DFT results

r2SCAN+rVV10 predicts that the reaction O-H* + Hf(OtBu)4 → O-Hf(OtBu)3* + tBuOH (Hf(OtBu)4 = tetrakis(tert-butoxo)hafnium) on OH-terminated amorphous HfO2 (6.7 OH nm⁻²) (2.39 nm² supercell) (remark: one patch of a glass that a learned potential made) has a H–O separation at the saddle point for the bond that forms of 1.22 angstrom, a Hf–O separation at the saddle point for the bond that forms of 2.18 angstrom, an O–H separation at the saddle point for the bond that breaks of 1.21 angstrom, a Hf–O separation at the saddle point for the bond that breaks of 2.81 angstrom, a lower bound on the imaginary frequency of the transition state of 642 cm^-1 and a ZPE correction to ETS (reference: separated reactants) of 0.06 eV.
r2SCAN+rVV10 predicts that the reaction O-H* + Hf(MeCp)2Me(OMe) → O-Hf(MeCp)2Me* + MeOH (Hf(MeCp)2Me(OMe) = methoxo(methyl)bis(methylcyclopentadienyl)hafnium) on β-Si3N4(0001) with 6.0 OH and 6.0 NH per nm² (1.50 nm² cell) (remark: the slab has a lower form) has a H–O separation at the saddle point for the bond that forms of 1.05 angstrom, a Hf–O separation at the saddle point for the bond that forms of 2.73 angstrom, an O–H separation at the saddle point for the bond that breaks of 1.44 angstrom and a lower bound on the imaginary frequency of the transition state of 65 cm^-1.
r2SCAN+rVV10 gives the reaction BuNH2 → C4H10N* + H* (by N-H scission, opening one of the surface's Si-O bonds; BuNH2 = butylamine) on OH-terminated amorphous SiO2 (4.1 OH nm⁻²) (1.45 nm² supercell) (remark: one patch of a glass that a learned potential made; the slab has a lower form) a H–O separation at the saddle point for the bond that forms of 1.31 angstrom, a N–Si separation at the saddle point for the bond that forms of 1.78 angstrom, a N–H separation at the saddle point for the bond that breaks of 1.22 angstrom, an O–Si separation at the saddle point for the bond that breaks of 2.53 angstrom and a lower bound on the imaginary frequency of the transition state of 849 cm^-1.
r2SCAN+rVV10 predicts that the reaction OH* + pyrrole → NC4H4* + H2O on OH-terminated amorphous Al2O3 (7.2 OH nm⁻²) (1.11 nm² supercell) (remark: one patch of a glass that a learned potential made; other bonds change too; the slab has a lower form) has a H–O separation at the saddle point for the bond that forms of 1.16 angstrom, an Al–N separation at the saddle point for the bond that forms of 2.13 angstrom, a N–H separation at the saddle point for the bond that breaks of 1.39 angstrom, an Al–O separation at the saddle point for the bond that breaks of 1.93 angstrom, a lower bound on the imaginary frequency of the transition state of 484 cm^-1 and a ZPE correction to ETS (reference: separated reactants) of -0.04 eV.
r2SCAN+rVV10 gives the reaction RuO3(OH)* + H2 → (RuO3(OH)·H2)* (with its H-H bond parted) on Cu2O(100) with 5.6 bridging OH per nm² (a model of copper's native oxide), carrying the product of O-H* + RuO4 → O-RuO3(OH)* (1.43 nm² cell) (remark: the precursor's own reaction is doubtful) a H-O distance at the transition state (a bond that the reaction forms, shorter of two) of 1.45 Å, a H-O distance at the transition state (a bond that the reaction forms, longer of two) of 1.67 Å, an interatomic H–H distance at the TS for a bond that breaks of 0.85 angstrom, a lower bound on the imaginary frequency of the transition state of 874 cm^-1 and a ZPE correction to ETS (reference: separated reactants) of 0.08 eV.
r2SCAN+rVV10 gives the reaction Hacac → acac* + H* (by O-H scission; Hacac = acetylacetone (enol)) on wurtzite CoO(0001) with 5.7 bridging OH per nm² (a model of cobalt's native oxide) (1.40 nm² cell) (remark: the saddle may be that of another motion) a H–O separation at the saddle point for the bond that forms of 0.97 angstrom, an O–Co separation at the saddle point for the bond that forms of 2.13 angstrom, an O–H separation at the saddle point for the bond that breaks of 1.97 angstrom and a lower bound on the imaginary frequency of the transition state of 105 cm^-1.
r2SCAN+rVV10 predicts that the reaction OH* + Hacac → acac* + H2O (Hacac = acetylacetone (enol)) on OH-terminated amorphous TiO2 (4.1 OH nm⁻²) (1.46 nm² supercell) (remark: one patch of a glass that a learned potential made) has a H–O separation at the saddle point for the bond that forms of 1.31 angstrom, a Ti–O separation at the saddle point for the bond that forms of 2.32 angstrom, an O–H separation at the saddle point for the bond that breaks of 1.11 angstrom, a Ti–O separation at the saddle point for the bond that breaks of 1.94 angstrom and a lower bound on the imaginary frequency of the transition state of 100 cm^-1.
r2SCAN+rVV10 predicts that the reaction RuO3(OH)* + H2 → (RuO3(OH)·H2)* (with its H-H bond parted) on hydroxylated monoclinic ZrO2(-111), with 4.5 bridging OH per nm², carrying the product of O-H* + RuO4 → O-RuO3(OH)* (1.33 nm² supercell) has a H-O distance at the transition state (a bond that the reaction forms, shorter of two) of 1.71 Å, a H-O distance at the transition state (a bond that the reaction forms, longer of two) of 1.72 Å, an interatomic H–H distance at the TS for a bond that breaks of 0.80 angstrom, a lower bound on the imaginary frequency of the transition state of 530 cm^-1 and a ZPE correction to ETS (reference: separated reactants) of 0.10 eV.
r2SCAN+rVV10 predicts that the reaction N-H* + RuO4 → N-RuO3(OH)* on AlN(0001) with 3/4 ML NH2 and 1/4 ML NH3 on the top-layer Al atoms (1.00 nm² supercell) (remark: the polar slab has an unscreened field) has a H–O separation at the saddle point for the bond that forms of 1.15 angstrom, a Ru–N separation at the saddle point for the bond that forms of 2.24 angstrom, a N–H separation at the saddle point for the bond that breaks of 1.36 angstrom, a lower bound on the imaginary frequency of the transition state of 1391 cm^-1 and a ZPE correction to ETS (reference: separated reactants) of -0.11 eV.
r2SCAN+rVV10 predicts that the reaction C5H7O2* + H2 → Hacac + H* at a full inhibitor layer of acetylacetone (enol) (bound by Hacac → C5H7O2* + ½ H2; 2.7 per nm²) on bare Cu(111) (1.48 nm² cell) has a H–O separation at the saddle point for the bond that forms of 1.26 angstrom, an interatomic H–H distance at the TS for a bond that breaks of 0.99 angstrom, a smallest of the 4 scissile oxygen–copper bond distances at the transition state of 2.02 angstrom, a longest oxygen–copper distance in the transition state among the 4 such bonds broken in the reaction of 3.10 angstrom, a lower bound on the imaginary frequency of the transition state of 923 cm^-1 and a ZPE correction to ETS (reference: separated reactants) of 0.07 eV.
r2SCAN+rVV10 predicts that the reaction MoOCl4* + H2 → MoHCl4(OH)* on amorphous Ta2O5 with 4.7 OH per nm², carrying the product of MoCl5 → MoCl4* + Cl* (with one of the surface's O pulled off it and onto the Mo in the product's settled form) (1.27 nm² cell) (remark: one patch of a glass that a learned potential made; the precursor's own reaction is doubtful; the reference surface relaxed to a lower form; the slab has a lower form) has a H–O separation at the saddle point for the bond that forms of 1.17 angstrom, a Mo–H separation at the saddle point for the bond that forms of 1.82 angstrom, an interatomic H–H distance at the TS for a bond that breaks of 1.16 angstrom and a lower bound on the imaginary frequency of the transition state of 1407 cm^-1.
r2SCAN+rVV10 gives the reaction Si-H* + Hf(OMe)4 → Si-Hf(OMe)3* + MeOH (ligand exchange on a hydrogen-ended surface) on silicon (100)-(2×1) surface, dimer dangling bonds each saturated by one H (1.18 nm² surface cell) a TS distance between the H and O atoms that become bonded of 1.22 angstrom, a TS distance between the Hf and Si atoms that become bonded of 3.17 angstrom, a transition-state interatomic distance of the Si–H bond broken in the reaction of 1.84 angstrom, a transition-state interatomic distance of the Hf–O bond broken in the reaction of 2.11 angstrom and a lower bound on the imaginary frequency of the transition state of 946 cm^-1.
r2SCAN+rVV10 gives the reaction O-H* + RuO4 → O* and (RuO4·H)* on O-covered TiN(111) (1 ML O in the sites the next N layer would occupy), 1/3 of the O carrying H (0.93 nm² supercell) a H–O separation at the saddle point for the bond that forms of 1.36 angstrom, an O–H separation at the saddle point for the bond that breaks of 1.10 angstrom, a lower bound on the imaginary frequency of the transition state of 352 cm^-1 and a ZPE correction to ETS (reference: separated reactants) of -0.14 eV.